DFT (r2SCAN) gives Be4Si2O7(OH)2 (Cmc21) an intrinsic coercive field E$_{c}$ (upper bound) of 87.7 MV/cm. r²SCAN + SOC predicts that orthorhombic Fe$_{2}$Li$_{4}$O$_{5}$ (Cmmm) has a Fe orbital magnetic moment (spin quantization axis along [2 $\bar{1}$ 0]) of 0.017 μ_B and a Fe orbital moment for magnetization along [1 0.21 0] of 0.017 μ_B. HSE06 + SOC predicts that hexagonal GST225 (P$\bar{3}$m1) has an intrinsic thermopower at 600 K of 111 μV K⁻¹ and an intrinsic thermopower at 900 K of 72 μV K⁻¹. DFT (r2SCAN) gives the 193Ir Mössbauer spectrum of Sr2CaIrO6 (I4/m) a nuclear quadrupole splitting of Ir of 0.54 mm/s, an electric field gradient V$_{zz}$ at Ir of 3.50 ×10²¹ V/m² and a quadrupole asymmetry parameter for iridium of 0.00. r²SCAN+rVV10 predicts that Cd2Zn2TeSe3 (C2) has a Cd RMS displacement per axis at 0 K of 0.047 angstrom, a Zn RMS displacement per axis at 0 K of 0.050 angstrom, a Te RMS displacement per axis at 0 K of 0.040 angstrom and a Se RMS displacement per axis at 0 K of 0.044 angstrom. r²SCAN+U predicts that BaMo3(BO3)4 (C2) has a Ba RMS displacement per axis at 0 K of 0.037 angstrom, a Mo RMS displacement per axis at 0 K of 0.032 angstrom, a B RMS displacement per axis at 0 K of 0.052 angstrom and an O RMS displacement per axis at 0 K of 0.058 angstrom. r²SCAN with HSE06 band edges gives W replacing Ta in monoclinic TaGaSrO$_{5}$ (C2/c) (optimal growth conditions for forming the defect) a defect formation energy of the +1 charge state for E$_{F}$ at the valence band edge of -2.93 eV, a defect formation energy of the 0 charge state for E$_{F}$ at the valence band edge of 1.04 eV, a defect formation energy of the -1 charge state for E$_{F}$ at the valence band edge of 5.55 eV and a defect formation energy of the -2 charge state for E$_{F}$ at the valence band edge of 10.70 eV. r²SCAN+U shifted to the HSE06 gap gives monoclinic CeBa$_{2}$RbBr$_{8}$ (P2/m) a refractive index at 589 nm at 15° to the c axis of 1.60, a real part of the refractive index at 589 nm with the electric field 14° off the a axis of 1.62 and a refractive index at 589 nm for light polarized along b of 1.64. r²SCAN + SOC predicts that tetragonal Al$_{2}$Pt$_{2}$Ni$_{2}$MnTi (P$\bar{4}$m2) has a m$_{orb}$(Ti) for M ∥ c of 0.005 μ_B, a m$_{orb}$(Mn) for M ∥ c of 0.017 μ_B, a m$_{orb}$(Pt) for M ∥ c of 0.013 μ_B, an orbital moment per Ti atom (M ∥ a) of 0.043 μ_B and an orbital moment per Mn atom (M ∥ a) of 0.028 μ_B. DFT (r2SCAN) gives orthorhombic Al$_{4}$Au$_{3}$Np$_{2}$Si$_{2}$ (Cmmm) a quadrupole asymmetry parameter for silicon of 0.09. r²SCAN + SOC predicts that monoclinic Ga$_{5}$Fe$_{2}$Hf$_{4}$ (P2/m) has a Fe orbital moment for magnetization along [1 0 0.08] of 0.044 μ_B. DFT (r2SCAN) gives triclinic zinc molybdenum oxide (at T = 300 K) a percentage contribution of four-phonon processes to the scattering of heat-carrying phonons of 9 and a wave-like tunneling share of κ$_{L}$ in percent of 34. DFT (r2SCAN) gives Au-197 Mossbauer data on tetragonal AuPd$_{3}$Am$_{2}$Si$_{4}$ (P$\bar{4}$m2) a nuclear quadrupole splitting of Au of -0.33 mm/s, an electric field gradient V$_{zz}$ at Au of -3.08 ×10²¹ V/m² and a quadrupole asymmetry parameter for gold of 0.00. r²SCAN with HSE06 band edges predicts that a H interstitial in monoclinic PdAg$_{2}$BaF$_{6}$ (C2/m) has an E$_{c}$ − ε(0/−) of 0.44 eV. r²SCAN with HSE06 band edges gives Al replacing Ti in orthorhombic Ti$_{2}$PtBa$_{4}$O$_{10}$ (Cmce) (optimal growth conditions for forming the defect) a defect formation energy of the 0 charge state for E$_{F}$ at the valence band edge of 0.70 eV and a defect formation energy of the -1 charge state for E$_{F}$ at the valence band edge of 1.56 eV. r²SCAN + SOC predicts that orthorhombic PdWV$_{2}$ (Cmmm) has a MAE density of 0.34 MJ/m³ and a magnetocrystalline energy of 0.062 meV per magnetic atom. r²SCAN+rVV10 predicts that Pnnm CuSe2(010) on R-3c Al6Ge5(10-11) (remark: this method failed a lab check: work of separation) has a W$_{sep}$ of 1.75 J m⁻². DFT (r2SCAN) gives Y5Ga3 (P63/mcm) an electric field gradient V$_{zz}$ at Ga of 7.04 ×10²¹ V/m², a quadrupole asymmetry parameter for gallium of 0.20, a magnitude of C$_{Q}$(Ga) of 29.1 MHz and a max. NQR freq. (Ga) of 14.7 MHz. r²SCAN with HSE06 band edges gives interstitial Sr in SrLu2O4 (Pnma) (in the growth that favours it most) (remark: further charges may be stable) a defect formation energy of the +2 charge state for E$_{F}$ at the valence band edge of -1.50 eV. DFT (r2SCAN) gives triclinic Ru$_{2}$Sr$_{3}$O$_{9}$ (P$\bar{1}$) a density of states effective mass for electrons of 4.2 m_e, an effective density of states in the conduction band at 300 K of 2.2e+20 per cm³, an energy of the next same-spin conduction band above the lowest conduction band of 0.04 eV, an energy separation to the opposite-spin conduction band minimum of 0.19 eV, a hole eff. mass of 7.4 m_e and a m$_{dh}$* of 4.7 m_e. r²SCAN + SOC predicts that monoclinic FeNbTi$_{4}$ (C2/m) has a Fe orbital moment for magnetization along [−0.47 0 1] of 0.019 μ_B and an orbital magnetic moment of iron with spins along the b axis of 0.019 μ_B. r²SCAN with HSE06 band edges gives interstitial W in Tb3WO6(BO3) (P63) (in the growth that favours it most) (remark: further charges may be stable) a defect formation enthalpy with the Fermi energy at midgap of 1.20 eV. hybrid DFT (HSE06) gives monoclinic VCrS$_{3}$ (P2$_{1}$/m) a calculated electronic band gap of 1.26 eV. r²SCAN with HSE06 band edges gives interstitial Y in tetragonal yttrium oxytelluride (I4/mmm) (remark: further charges may be stable) an E$_{c}$ − ε(2+/+) of 0.19 eV. r²SCAN + SOC gives orthorhombic Co$_{7}$Ti$_{2}$ (Fmmm) a MAE density of 1.17 MJ/m³, a magnetocrystalline energy of 0.11 meV per magnetic atom, a magnetocrystalline anisotropy field μ₀H_A of 2.9 T, a hardness parameter κ of 1.19 and a theoretical maximum energy product of 207 kJ/m³. DFT (r2SCAN) gives Au-197 Mossbauer data on monoclinic AuPd$_{6}$Ti$_{2}$ (C2/m) a nuclear quadrupole splitting of Au of -2.40 mm/s, an electric field gradient V$_{zz}$ at Au of -22.2 ×10²¹ V/m² and a quadrupole asymmetry parameter for gold of 0.32. r²SCAN+rVV10 shifted to the HSE06 gap gives triclinic C$_{22}$H$_{28}$Br$_{2}$N$_{4}$O$_{2}$PtS$_{2}$ (P$\bar{1}$) a photon energy at which the direct absorption coefficient reaches 10 μm⁻¹ of 4.38 eV. r²SCAN + SOC predicts that SrCaGe (Pnma) (remark: The undoped crystal's own electrons and holes change the coefficient by 10 μV/K or more up to 10¹⁸ per cm³ at 600 K and up to 10¹⁹ at 900 K, and the second set's often at heavier doping and lower temperature too. Those values, of which some even have their sign reversed, hang on the gap, and on giving electrons and holes the same relaxation time. r2SCAN usually makes a gap too narrow) has an intrinsic a-axis thermopower at 900 K of 20 μV K⁻¹. r²SCAN+rVV10 with dielectric-dependent hybrid r²SCAN band edges gives I-42d ZnSnP2(101) on I-42d CuInS2(101), fit 2 (remark: this method missed its lab check) a VBO (film − the substrate) of 0.36 eV. r²SCAN+rVV10 predicts that monoclinic SnNpCs$_{2}$Te$_{4}$ (P2/m) has an energy above the convex hull of 54 meV/atom. DFT (r2SCAN) gives monoclinic RuMn$_{3}$Nb$_{2}$ (C2) an atomic volume of 14.9 Å^3/atom. DFT (r2SCAN) gives Ti on H-terminated diamond(001) an interface energy E$_{int}$ of 2.32 J m⁻².